DFT results

When wolframite-type GaTaO4 [P2/c] is calculated with r2SCAN, the electronic permittivity by r2SCAN is 4.63. When Th2CdTe [Fm-3m, no. 225] is calculated with PBEsol, the net magnetic moment is 0.00 μB/atom. When BiRhO3 [R3c, no. 161] is calculated with r2SCAN, the volume is 12.4 Å³/atom. We ran r2SCAN, from the optical spectrum on PdAsS [P2_13, no. 198] and found that its plasma energy of the free electrons is 2.93 eV.